## MnCoGe in P63/mmc, (10-10) surface, 13.9 Å film
r²SCAN results
DOS near EF (about ±0.2 eV): 0.471 states/eV per atom
spin polarisation near the Fermi level: 7.15 %
maximum local spin moment: 3.728 μ_B

## GaAlAs2 in P-3m1, (11-20) surface, 7.5 Å film
LDA results
DOS near EF (about ±0.2 eV): 0.306 states/eV per atom

## orthorhombic Pt₃Ag₇ in Pmm2, #25, (1 1 0) surface, 9.2-Å-thick slab
PBEsol results
remark: doubtful
DOS near EF (about ±0.2 eV): 0.541 states/eV per atom

## cubic EuTl₃ in Pm3̄m, #221, (1 1 1) surface, 8.2-Å-thick slab
PBEsol results
remark: doubtful
DOS near EF (about ±0.2 eV): 1.302 states/eV per atom

## tetragonal AuSn in P4/mmm, #123, (1 1 0) surface, 19.5-Å-thick slab
PBEsol results
DOS near EF (about ±0.2 eV): 0.413 states/eV per atom

## TiNi4Cu3 in I4/mmm, (100) surface, 5.5 Å film
PBEsol results
DOS near EF (about ±0.2 eV): 0.744 states/eV per atom

## monoclinic Co₇Ga₃ in C2/m, #12
HSE06 results
DOS near EF (about ±0.2 eV): 0.237 states/eV per atom
spin polarisation near the Fermi level: -4.04 %
maximum local spin moment: 2.247 μ_B

## TaCo in P63/mmc, (10-10) surface, 4.3 Å film
HSE06 results
DOS near EF (about ±0.2 eV): 0.322 states/eV per atom
spin polarisation near the Fermi level: -42.77 %
maximum local spin moment: 1.919 μ_B

## BaSr2Ca4 in P3m1, (11-20) surface, 6.0 Å film
r²SCAN results
DOS near EF (about ±0.2 eV): 1.541 states/eV per atom

## rhombohedral Pt₃Cu₂ in R3̄m, #166, (0001) surface, 10.8-Å-thick slab
LDA results
DOS near EF (about ±0.2 eV): 1.000 states/eV per atom

## hexagonal NbIrCo in P6₃/mmc, #194
MS-PBEl results
DOS near EF (about ±0.2 eV): 0.751 states/eV per atom

## orthorhombic Cu₂HgGeSe₂Te₂ in Fmm2, #42, (1 1 0) surface, 14.9-Å-thick slab
LDA results
DOS near EF (about ±0.2 eV): 0.263 states/eV per atom

## MgMnP in P4/nmm
HSEsol results
DOS near EF (about ±0.2 eV): 0.220 states/eV per atom
spin polarisation near the Fermi level: -35.86 %
maximum local spin moment: 3.692 μ_B

## Zr4AuAg in P4/mmm, (110) surface, 4.6 Å film
SG4 results
DOS near EF (about ±0.2 eV): 1.397 states/eV per atom

## tetragonal Hf₅Zn₃ in P4/mmm, #123, (1 1 0) surface, 11.3-Å-thick slab
HSE06 results
DOS near EF (about ±0.2 eV): 0.631 states/eV per atom

## tetragonal Mg₈Bi in I4/mmm, #139, (1 0 0) surface, 4.9-Å-thick slab
HSE06 results
remark: doubtful
DOS near EF (about ±0.2 eV): 0.583 states/eV per atom

## monoclinic Pd₄AgSn in C2/m, #12, (1 0 0) surface, 16.8-Å-thick slab
PBEsol results
DOS near EF (about ±0.2 eV): 0.476 states/eV per atom

## tetragonal Ni₅SnSe₂ in I4/mmm, #139
HSE06 results
DOS near EF (about ±0.2 eV): 0.426 states/eV per atom

## LaPdGaAl₂, (100) slab, thickness ≈ 9 Å, indexed as {100} in the underlying tetragonal cell, In substituted for the outermost Al
r²SCAN results
DOS near EF (about ±0.2 eV): 0.682 states/eV per atom

## tetragonal Pd₈Au in I4/mmm, #139, (1 0 0) surface, 8.3-Å-thick slab
PBEsol results
DOS near EF (about ±0.2 eV): 2.130 states/eV per atom

## PtPdCu₂, (110) slab, ca. 8 Å thick
HSE06 results
DOS near EF (about ±0.2 eV): 0.606 states/eV per atom

## tetragonal TaRuCo₂ in I4/mmm, #139, (1 0 0) surface, 9.2-Å-thick slab
LDA (VWN) results
DOS near EF (about ±0.2 eV): 1.295 states/eV per atom

## WRu5Al4 in P4/mmm, (101) surface, 11.7 Å film
r²SCAN results
DOS near EF (about ±0.2 eV): 0.637 states/eV per atom

## monoclinic CoPdAu₂Sn₄ in C2/m, #12, (0 1 0) surface, 10.3-Å-thick slab
WC results
DOS near EF (about ±0.2 eV): 0.672 states/eV per atom